DFT results

Formula & Symmetry & Functional & Crystal density [g cm⁻³] & Energy above the lowest-energy combination of other phases [meV/atom] \\
\hline
hexagonal Ga$_{2}$TiBr$_{6}$ & #186 & r2SCAN+D4 & 4.03 & 104 \\